Simulation summary

Compound & Symmetry & Case & Theory & Remark & Result \\
\hline
SiHI$_3$* → SiHI$_2$* + I* on Ni/Si-terminated NiSi(111) & - & - & rev-vdW-DF2 & not checked against measurements & surface reaction energy ΔE, each adsorbate in its own cell -1.64 eV \\
W in place of one Al atom 2.1 Å below the Al/Co-terminated CoAl(110) surface & - & - & RPBE on rescaled rev-vdW-DF2 geometries & the same calculation in rev-vdW-DF2 missed its lab check on pure metals & E$_{sub}$ (W replacing Al, solid W and Al as references) 0.94 eV; segregation energy relative to the equivalent site 4.1 Å below the surface (negative if this site is favored) -0.54 eV \\
Al & Fm-3m & under a constant hydrostatic pressure of 4 GPa, in shear on (111) along [11-2], other stresses relaxed, stress and strain counted from the hydrostatic state & r²SCAN & past the first instability in r2SCAN & smallest aluminum–aluminum separation at maximum stress between atoms that were neighbours at zero strain 2.74 Å; max. Al-Al interatomic distance at max. stress (zero-strain neighbor list) 3.06 Å \\
heavily doped Ge (Fd-3m) with N substituting for 0.463% of the host atoms (2.0×10²⁰ cm⁻³) & - & neutral dopants arranged periodically, fixed undoped r2SCAN cell, without spin-orbit interaction, E$_c$ evaluated at L & LAK on r2SCAN geometries & not checked against measurements & height of the zone-center valley above the bottom of the conduction band in the pure host 0.032 eV; change in Γ-valley energy upon doping, measured from the conduction band edge 0.044 eV; energy of the Δ valley (0.81 of the way from Γ to X) above the conduction band minimum in the undoped host 0.301 eV; Δ-valley shift with respect to the CB edge due to doping (valley at 0.81 of Γ→X) -0.038 eV \\
pristine W(110) & - & reaction [C5H4N]* + HfI4 → I* + [C5H4N]HfI3* at a full inhibitor layer of pyridine (bound by pyridine → C5H4N* + ½ H2; 4.7 per nm²), slab cell with a surface area of 1.48 nm² & optB88-vdW//r2SCAN+rVV10 & not checked against measurements; from a constrained structure, not a true saddle & transition-state energy relative to the separated reactants 1.15 eV; activation barrier relative to the adsorbed state 1.76 eV \\
polar orthorhombic (Pca21) Hf0.5Zr0.5O2 with Ti on 6.25% of the cation sites & - & (111) film at +1% biaxial strain, one quasi-random Hf15Zr15Ti2O64 cell & r2SCAN+rVV10 & - & mean Born dynamical charge of Ti 5.28 e; mean Born dynamical charge of Hf 5.27 e; mean Born dynamical charge of Zr 5.35 e; mean Born dynamical charge of O -2.65 e \\
bare Cu2O(111) & - & ordered monolayer of the carboxylic acid C11H5F17O2 (R-COOH → RCOO* + H*, R = 1H,1H,2H,2H-perfluorodecyl, H* on a surface anion), 2.15 molecules per nm², 2 per cell & rev-vdW-DF2 & this kind of calculation missed its lab check; such tilts were far too large; a non-stoichiometric surface may be more stable; protons moved, so the layer isn't quite the equation's product; includes a rearrangement of the surface & average inclination of the tails to the substrate normal 60.5 deg \\
amorphous InGaZnO$_4$ & - & Ga atom (bonded to 4 O; 2.61 Å from the defect) at an O vacancy (charge +2; the missing O was bonded to 1 In and 2 Ga; nearest metals In at 2.1 Å, Ga at 2.6 Å, Ga at 2.7 Å, Ga at 2.8 Å and Zn at 3.0 Å) & HSE06 on r2SCAN geometries & such values missed their lab check; a learned potential made the glass; includes a lasting rearrangement of the glass & ⁷¹Ga quadrupole coupling constant (C_Q) 13.0 MHz \\
pristine Mo(110) & - & MoO2Cl2 adsorbed on a full inhibitor layer of trimethoxy(phenyl)silane (bound by SiPh(OMe)3 → SiC9H13O3* + ½ H2; 1.3 per nm²), slab cell with a surface area of 1.54 nm² & transition-state theory on rev-vdW-DF2//r2SCAN+rVV10 & not checked against measurements; with estimated vibrations & Arrhenius E$_a$ for molecular desorption at 400 °C 4.16 eV; log10 k$_{des}$ (k$_{des}$ in s⁻¹) for desorption of the intact molecule at 250 °C -21.9; log10 k$_{des}$ (k$_{des}$ in s⁻¹) for desorption of the intact molecule at 400 °C -13.0; log10 k$_{des}$ (k$_{des}$ in s⁻¹) for desorption of the intact molecule at 550 °C -7.3 \\
carbon (C) & Fd$\bar{3}$m, cubic & vanadium substitutional, 1E20 defects/cm3 of charge +1, V relaxes away from the ideal site, phonon scattering by carriers not included & HSE06 (partly with r2SCAN force constants) + T-matrix and Boltzmann transport & the same calculation in r2SCAN missed its lab check on dopants that give free carriers; from a small supercell, whose images affect the defect strongly & average defect scattering rate of 4 THz phonons from the force-constant difference alone 0.25 ns⁻¹; average defect scattering rate of 6 THz phonons from the force-constant difference alone 1.3 ns⁻¹; average defect scattering rate of 8 THz phonons from the force-constant difference alone 4.5 ns⁻¹; average defect scattering rate of 12 THz phonons from the force-constant difference alone 30 ns⁻¹; average defect scattering rate of 16 THz phonons from the force-constant difference alone 160 ns⁻¹; average defect scattering rate of 24 THz phonons from the force-constant difference alone 130 ns⁻¹ \\
amorphous In$_2$O$_3$ & - & O atom (bonded to 3 In; 3.86 Å from the defect) at an O vacancy holding one H (charge +1; as H on metal; the missing O was bonded to 3 In; nearest metals In at 2.1 Å, In at 2.3 Å, In at 3.1 Å, In at 3.7 Å and In at 3.9 Å) & r²SCAN & not checked against measurements; a learned potential made the glass; includes a lasting rearrangement of the glass; without the cell's charged background, about 0.2 eV higher per unit of positive charge; with the core hole its sign may differ & initial-state O 1s core-level binding energy shift relative to the O average in the defect-free film -0.32 eV; initial-state ΔBE(O 1s) vs. the same atom without the defect -0.31 eV \\
uncovered (10$\bar{1}$0) surface of beta-phase Si$_3$N$_4$ & - & etch step CH3Cl(g) → CH3 (on 1 N) + Cl (on 1 Si), with the surface's N-Si parted (CH3Cl breaking its C-Cl bond), 1.32 nm² slab model & r2SCAN+rVV10 & - & ZPE(TS) − ZPE(adsorbed reactant) -0.04 eV; ZPE correction to E$_{TS}$ (referenced to the separated reactants) 0.01 eV; zero-point vibrational energy (ZPVE) correction to the pre-reaction adsorption energy 0.05 eV; zero-point energy difference, product minus isolated reactants 0.09 eV \\
silicon (Si) & - & pair made of an O interstitial and a N interstitial, charge +1, Cs symmetry, local vibrational mode: the 2nd highest of 6 & PBEsol at r2SCAN's lattice & - & harmonic vibrational frequency (64-site supercell, single k-point) 795 1/cm \\
amorphous Ga$_2$O$_3$ & - & Ga atom (with a share of the trapped electrons; neighbours O at 1.88, 1.91 and 1.95 Å; nearest metal Ga at 2.51 Å; 3.58 Å from the defect) at interstitial H (charge -1; as a hydroxyl; nearest metals Ga at 2.4 Å, Ga at 2.6 Å, Ga at 2.7 Å, Ga at 2.8 Å and Ga at 2.9 Å) & r2SCAN ΔSCF & not checked against measurements; a learned potential made the glass; metals trap two of the electrons, and in HSE06 such forms are almost never as stable as charge +1; includes a lasting rearrangement of the glass; without the cell's charged background, about 0.2 eV higher per unit of positive charge & XPS chemical shift ΔE$_b$ of the Ga 2p level relative to its mean in the defect-free film -0.20 eV \\
the gas-phase dissociative ionization e⁻ + WO2(OiPr)2 → WO2(OiPr)⁺ + OiPr + 2 e⁻ & - & - & r2SCAN-D4//ωB97X-D3(BJ) & not checked against measurements & 0 K thermochemical limit for the reaction 13.12 eV \\
Cu(111) with 1.1 H/nm² on the terrace & - & etch step *Cu + *H → CuH(g) (the Cu is an adatom, and takes H from the terrace), A = 0.88 nm² per surface cell & r2SCAN+rVV10 & not checked against measurements; a higher saddle may lie on the way; the product is barely a minimum & energy barrier of the back reaction from the adsorbed products 0.02 eV \\
O vacancy near the amorphous SiO$_2$/amorphous InGaZnO$_4$ interface (model 2) & - & at a depth of 0.5 Å in amorphous InGaZnO$_4$ from interface 2, with 2 In and 1 Si nearest neighbors & HSE06 & one site in one model; this method missed its lab check & Fermi contact coupling of 29Si at the atom carrying the most spin, charge state +1 -1002.6 MHz \\
bare AlN(10$\bar{1}$0) surface & - & surface Al atom (bonded to 3 N, and to Ru of the adsorbate; 0.2 Å below the adsorbate-free surface's top heavy atom; one of 2 alike) beside intact adsorbed RuCp2, coverage 1.08 × 10¹⁴ cm⁻² & HSE06 ΔSCF on r2SCAN+rVV10 geometries & its lab check passed, but had no case like this; partly dissociated, with a bond stretched by over 18%; its calibration, in a metal, may not carry over & Al 2p3/2 core-level binding energy (CLBE, from the surface's pre-adsorption vacuum level, aligned to one measured peak) 78.24 eV \\
orthorhombic Pca2₁ ZrO$_2$ & - & (001) film, +3% biaxial strain, single domain, axis 1 = long axis, axis 3 ∥ P (fluorite reference) & r²SCAN & not checked against measurements & piezoelectric coefficient e$_{33}$ -2.54 C/m2; piezoelectric coefficient e$_{31}$ -4.39 C/m2; piezoelectric coefficient e$_{32}$ -2.59 C/m2; piezoelectric coefficient e$_{15}$ -0.84 C/m2; piezoelectric coefficient e$_{24}$ 0.35 C/m2 \\
gaseous Rh(dmae)2 & - & name: bis(2-dimethylaminoethoxo)rhodium & binary-encounter-Bethe (BEB) theory on Hartree-Fock orbitals with an ωB97M-V threshold & not checked against measurements; Hartree-Fock's electronic state may differ from DFT's & peak total electron-impact ionisation cross-section 33.3 Å²; electron kinetic energy at the ionisation cross-section peak (E$_{peak}$) 82 eV \\
SrTiO3 & Pm-3m & cubic perovskite structure, in tension along [110], other stresses relaxed & r²SCAN & in r2SCAN the structure is unstable, or nearly so, even before it's strained; run without spin, though a magnetic state lies lower at the highest stress & strain perpendicular to both the pulling direction and [001] at 15% axial extension -1.9 %; strain perpendicular to both the pulling direction and [001] at 17.5% axial extension -2.0 %; strain perpendicular to both the pulling direction and [001] at 20% axial extension -2.0 %; strain perpendicular to both the pulling direction and [001] at 22.5% axial extension -1.9 %; strain perpendicular to both the pulling direction and [001] at 25% axial extension -1.8 %; strain perpendicular to both the pulling direction and [001] at 27.5% axial extension -1.7 % \\
titanium disilicide (TiSi$_2$) & Cmcm, orthorhombic & free-standing 0.55 nm diameter [001] nanowire, longitudinal transport at 300 K, one 6-atom Ti$_2$Si$_4$ unit per period & RPBE on rescaled r2SCAN geometries & not checked against measurements & ballistic-limit conductance (chemical potential shift Δμ = -0.2 eV) 2.57 G₀; ballistic-limit conductance (chemical potential shift Δμ = -0.1 eV) 2.83 G₀; ballistic-limit conductance (chemical potential shift Δμ = +0.1 eV) 1.92 G₀; ballistic-limit conductance (chemical potential shift Δμ = +0.2 eV) 1.52 G₀ \\
orthorhombic Pca2₁ HfO$_2$ & - & (101) film, +3% biaxial strain, single domain, axis 1 = long axis, axis 3 ∥ P (fluorite reference) & r²SCAN & not checked against measurements & piezoelectric coefficient e$_{31}$ -5.99 C/m2; piezoelectric coefficient e$_{32}$ -3.41 C/m2; piezoelectric coefficient e$_{15}$ -0.88 C/m2; piezoelectric coefficient e$_{24}$ 0.52 C/m2 \\
gallium phosphide (GaP) & - & F replacing P & DD-RSH-CAM & - & shortest F–Ga separation, defect charge +2 2.04 Å; F off-site displacement, q = +2 0.64 Å; shortest F–Ga separation, defect charge 0 2.00 Å; F off-site displacement, q = 0 1.08 Å \\